Calculated properties

Compound & Case & Method & Remark & Si 2p3/2 XPS peak position on a binding-energy scale zeroed at the adsorbate-free surface's vacuum level and calibrated with one measured line [eV] & Si 2p3/2 binding energy shift relative to the substrate peak [eV] & ΔBE_initial(Si 2p3/2) vs. substrate peak [eV] & Si 2p3/2 XPS shift due to final-state effects, measured from the substrate's own peak [eV] \\
\hline
Si(100)-(2×1), with one NH2 and one H on each dimer, and every NH2 on the same side of the row & surface Si atom (bonded to N and 2 Si, and to O of the adsorbate; 1.5 Å below the adsorbate-free surface's top heavy atom) beside reacted acetylacetone (enol) (inserted into a surface Si-Si bond), coverage 0.85 per nm² & r²SCAN ΔSCF on r²SCAN+rVV10 geometries & other products may be lower & 104.75 & 1.50 & 0.82 & 0.68 \\